compound, symmetry, system, theory, remark, result
WC-type tungsten mononitride, -, -, LDA, -, electronic density of states near the Fermi level (within about 0.4 eV) 0.520 states/eV per atom
trigonal PdZrAs, P31m, "substitutional bismuth on the arsenic site (next to 3 Pd and 6 Zr), substituted fraction x = 1/9", HSE06, "doubtful: the average over energy may be far from the value at the Fermi level itself, and can even change the other way", electronic density of states near the Fermi level (within about 0.4 eV) 0.497 states/eV per atom
tetragonal InPd4Ca2Sb3, P-4m2, -, BEEF-vdW, -, electronic density of states near the Fermi level (within about 0.4 eV) 0.496 states/eV per atom
tetragonal RhMnHf2, P4/mmm, "neutral rhodium antisite on the manganese site, 32-site supercell", r2SCAN+rVV10, -, electronic density of states near the Fermi level (within about 0.4 eV) 0.417 states/eV per atom
cubic AlNi2V, Fm-3m, "substitutional mercury on the aluminum site, substituted fraction x = 1/8", r2SCAN, -, electronic density of states near the Fermi level (within about 0.4 eV) 0.904 states/eV per atom
tetragonal CrNbN, P4/nmm, "substitutional phosphorus on the nitrogen site, substituted fraction x = 1/8", PBEsol, -, electronic density of states near the Fermi level (within about 0.4 eV) 0.423 states/eV per atom
orthorhombic ZnAu3Y4, Pmm2, -, r2SCAN, -, electronic density of states near the Fermi level (within about 0.4 eV) 0.770 states/eV per atom
L12 Pt3Fe, -, "substitutional lead on the platinum site, substituted fraction x = 1/24", r2SCAN+rVV10, not the ground state, electronic density of states near the Fermi level (within about 0.4 eV) 0.766 states/eV per atom; electron spin polarization in an energy window around EF -41.99 %; total spin moment per cell 37.88 μB; largest atomic spin magnetic moment 3.614 μB